At the HSE06 on r2SCAN geometries level, N on As's site at the perfect screw dislocation in GaAs (F-43m, No. 216) (Burgers vector 1/2⟨110⟩, line along ⟨110⟩, core structure: glide set, reconstructed with a double period, one defect per 16.0 Å of line) (remark: the same calculation in r2SCAN missed its lab check in Si) shows a binding energy to the dislocation (positive = attractive) at a Fermi level 0.17 eV above the VBM of 0.80 eV and a binding energy to the dislocation (positive = attractive) at a Fermi level 1.16 eV above the VBM of 1.33 eV.
At the r²SCAN level, In on Si's site at the C core of the 90° Shockley partial in SiC (F-43m) (Burgers vector 1/6⟨112⟩, line along ⟨110⟩, glide plane (111), core structure: glide set, with the double-period reconstruction, one defect per 12.3 Å of line) (remark: this method missed its lab check in Si) shows a binding energy to the dislocation (positive = attractive) at a Fermi level 0.52 eV above the VBM of 1.19 eV and a binding energy to the dislocation (positive = attractive) at a Fermi level 1.72 eV above the VBM of 1.19 eV.
At the r²SCAN level, interstitial Au at the perfect 60° dislocation in Si (Fd-3m, No. 227) (Burgers vector 1/2⟨110⟩, line along ⟨110⟩, glide plane (111), core structure: glide set, with a 5/7 ring and its core atoms paired along the line, one defect per 15.4 Å of line) (remark: this method missed its lab check) shows a segregation energy to the dislocation for charge state 0, sign chosen so that positive means attraction of 2.08 eV and a segregation energy to the dislocation for charge state -1, sign chosen so that positive means attraction of 2.60 eV.